Computed values

crystal; system; functional; remark; segregation energy relative to a substitutional site in bulk Ru (negative = favorable segregation) [eV]
Ti at the (10-12)[1-210] symmetric tilt grain boundary in hcp Ru; substituting on the most open Ru site, one solute atom per 0.69 nm²; r2SCAN; this method missed its lab check; -0.38